Computed values

Calculations on the cobalt beryllium silicide Co3Be7Si2 [No. 139] with r2SCAN yield an atomic volume of 8.9 A^3/atom. With PBE, we obtain for rhodium diarsenide (RhAs2) [No. 205] an atomic volume of 17.9 A^3/atom. Calculations on Zr2Ir2Si [C2/c] with PBE yield an atomic volume of 17.4 A^3/atom. With r2SCAN, we obtain for K2Hf4O9 [R-3m] an atomic volume of 15.1 A^3/atom.